Computed values

According to r2SCAN molecular dynamics, the recoil ejection of SO2 from the surface of monolayer of MoS2, then modified (S replaced by 2 O: 5.7 per nm²) (kick along the outward normal to the group SO2 as a whole, which has 2 S-O bonds to the surface and whose S lies 0.71 Å below the highest atom, 1.40 nm² cell at 0 K) (remark: not checked against measurements) has an outward kinetic energy left to the SO3 once it has escaped (estimated after a recoil of 1.747 eV) of 0.07 eV, an outward kinetic energy left to the SO3 once it has escaped (estimated after a recoil of 2.164 eV) of 0.02 eV, an outward kinetic energy left to the SO3 once it has escaped (estimated after a recoil of 2.409 eV) of 0.05 eV, an outward kinetic energy left to the SO3 once it has escaped (estimated after a recoil of 2.542 eV) of 0.12 eV, an outward kinetic energy left to the SO3 once it has escaped (estimated after a recoil of 2.682 eV) of 0.19 eV and an outward kinetic energy left to the SO3 once it has escaped (estimated after a recoil of 3.553 eV) of 0.86 eV.